Simulation summary

RPBE//rev-vdW-DF2 gives the reaction Mo(N(CH3)2)4* + O* → Mo(CH3NCH2)(N(CH3)2)3* + OH* on Mo(110) precovered with 9.1 O per nm² (periodic surface cell of 1.75 square nanometres) (remark: the clean surface's cell may differ in width) a change in transition-state energy from the clean surface, with both energies relative to the gas of 1.33 eV. optB88-vdW//rev-vdW-DF2 predicts that the dissociation of adsorbed N2H4 into 2 adsorbed NH2 on Ru(0001) at a Cp precoverage of 1.3 nm⁻² (periodic surface cell of 1.59 square nanometres) (remark: the same calculation in rev-vdW-DF2 missed its lab check on clean surfaces' barriers; the clean surface's cell may differ in width) has a change in transition-state energy from the clean surface, with both energies relative to the gas of 0.28 eV.